Calculations on a CrRh2Co(100) slab (I4/mmm) (7.4 Å thick film) with r2SCAN meta-GGA yield a mean density of states in a window of roughly ±0.2 eV centred on E_F of 1.134 states/eV per atom, a spin polarisation near the Fermi level of 20.35 % and a largest on-site spin moment of 3.415 Bohr magnetons.
Calculations on TiIn2 (Cmmm) with r2SCAN+SOC yield a mean density of states in a window of roughly ±0.2 eV centred on E_F of 0.466 states/eV per atom.
With vdW-DF, we obtain for V4Pd (Fmmm) a mean density of states in a window of roughly ±0.2 eV centred on E_F of 1.237 states/eV per atom.
Calculations on an Y2ScGe2(100) slab (P4/mbm) (10.9 Å thick film) with DFT-LDA yield a mean density of states in a window of roughly ±0.2 eV centred on E_F of 0.928 states/eV per atom.
Calculations on a Mg2Au3Bi(101) slab (P4/mmm) (15.8 Å thick film) with OFR2 yield a mean density of states in a window of roughly ±0.2 eV centred on E_F of 0.391 states/eV per atom.
Calculations on Hf2S3 (C2/m) with r2SCAN meta-GGA yield a mean density of states in a window of roughly ±0.2 eV centred on E_F of 0.400 states/eV per atom.
Calculations on the (101) surface of CuInSn (P42/mmc) (3.6 Å film) with DFT (PBEsol) yield a mean density of states in a window of roughly ±0.2 eV centred on E_F of 0.494 states/eV per atom.
With HSE06 hybrid DFT, we obtain for Y2ZnSn (P21/m) a mean density of states in a window of roughly ±0.2 eV centred on E_F of 0.725 states/eV per atom.
With HSE06 hybrid DFT, we obtain for a Ta2W3(001) slab (P4/mmm) (8.0 Å thick film) a mean density of states in a window of roughly ±0.2 eV centred on E_F of 1.261 states/eV per atom.
Calculations on a NbPtCu(11-20) slab (P-6m2) (4.3 Å thick film) with DFT (PBEsol) yield a mean density of states in a window of roughly ±0.2 eV centred on E_F of 1.032 states/eV per atom.
Calculations on a ScZr2Zn3(110) slab (P4/mmm) (9.3 Å thick film) with vdW-DF yield a mean density of states in a window of roughly ±0.2 eV centred on E_F of 1.012 states/eV per atom.
Calculations on the (010) surface of Ba4Ag2N (P21/m) (11.5 Å film) with HSE06 hybrid DFT (remark: doubtful: the cells may differ in a second way, such as a distortion that only some of them made, so their differences needn't come from the stated change) yield a mean density of states in a window of roughly ±0.2 eV centred on E_F of 0.727 states/eV per atom.